Computed values

At the HSE06 level, C18H17BrO4 [P-1] shows a calculated electronic band gap of 2.81 eV.

At the r2SCAN+rVV10 level, orthorhombic C6H4CoN4O2 [P2_12_12_1] shows a mean atomic spin moment of cobalt including its induced spin density of 3 Bohr magnetons.

At the r2SCAN+U level, BaV4O8 [C2/m] shows a bulk-to-shear modulus ratio of 2.28, a longitudinal sound velocity of 5.52 km s⁻¹, a transverse sound velocity of 2.90 km s⁻¹, an average speed of sound of 3.25 km s⁻¹, a Debye temperature (ΘD) of 396 K and a minimum phonon thermal conductivity of 1.1 W/(m K).

At the r²SCAN level, rhombohedral Ga2NiLa [R-3m] shows a V/N of 20.0 Å³ per atom.

According to r²SCAN, orthorhombic ZnIrTi [Cmcm] has a Vzz(Ti) of 2.99 ×10²¹ V/m², an electric field gradient asymmetry η at the titanium nucleus of 0.55, a magnitude of e²qQ/h at the Ti site of 17.8 MHz, a highest-frequency Ti NQR line of 3.70 MHz, a Vzz(Zn) of 10.3 ×10²¹ V/m² and an electric field gradient asymmetry η at the zinc nucleus of 0.15.

At the r²SCAN level, tetragonal Al4GaAu3Ba2 [P-4m2] shows a V/N of 22.7 Å³ per atom.

At the r²SCAN level, monoclinic Er2DySmN4 [P2/m] (remark: 4f levels left out) shows an energy above the hull (EAH) of 17 meV/atom and a density of 9.95 g/cm³.

According to r2SCAN+U, monoclinic MnAg2F8 [C2/m] has a bulk modulus B0 of 48 GPa.

According to r²SCAN, orthorhombic IrSrO3 [Cmcm] has a N_4d(EF) of Sr in states/(eV·Sr atom) of 0.015, a N_5d(EF) of Ir in states/(eV·Ir atom) of 0.80 and a N_2p(EF) of O in states/(eV·O atom) of 0.17.

At the r²SCAN level, monoclinic NbPuBa2O6 [C2/m] shows an effective valence band density of states (300 K) of 7.8e+20 cm⁻³ and a splitting between the top valence band and the next same-spin band of 0.00 eV.

At the r2SCAN+rVV10 level, monoclinic HoDyK2Se4 [P2/m] shows an E_f of -2.06 eV/atom.

According to r²SCAN, orthorhombic ZrSr2O4 [Pbam] has a stiffness coefficient c11 of 218 GPa, a stiffness coefficient c12 of 91.1 GPa, a stiffness coefficient c13 of 57.6 GPa, a stiffness coefficient c22 of 162 GPa, a stiffness coefficient c23 of 79.3 GPa and a stiffness coefficient c33 of 249 GPa.

According to r²SCAN, orthorhombic Au14CrGe [Amm2] has a magnitude of ms(Cr) with SOC of 3.80 Bohr magnetons.

At the r²SCAN level, monoclinic SnIn [P2_1/m] shows a plasma frequency of 8.57 eV, a vF,rms of 12.8 ×10⁵ m/s, a resistivity–mean free path product (ρλ) of 9.08 ×10⁻¹⁶ Ω m², a lowest Drude plasma frequency of 7.94 eV, a Drude plasma energy (maximum over directions) of 8.93 eV and a ρλ product along the best axis of 8.48 ×10⁻¹⁶ Ω m².

According to r²SCAN, monoclinic BiY6As2S3 [C2/m] has a bare Drude plasma energy of 3.67 eV, an unscreened plasma energy (minimum over polarisation directions) of 3.06 eV, an energy of the lowest-lying plasmon of 16.63 eV, a solar absorptance of an opaque sample of 57 %, a visible light transmittance of a 10 nm film of 61 % and a width of the hyperbolic frequency range of 0.00 eV.

According to r2SCAN+rVV10, C6H2NF5 [Cc] has a mean C Bader volume of 7.7 Å³, a mean H Bader volume of 3.3 Å³, a mean N Bader volume of 16.0 Å³ and a mean F Bader volume of 14.7 Å³.